Crystal & Symmetry & Functional & Interband ε2 (0.5 eV) & Interband ε2 (0.75 eV) & Interband ε2 (1 eV) & Interband ε2 (1.25 eV) & Interband ε2 (1.5 eV) & Interband ε2 (2 eV) \\
\hline
HfZrNi$_4$Ga$_2$ & P$\bar{6}$m2 & DFT (r2SCAN) & 20 & 31 & 24 & 18 & 16 & 11 \\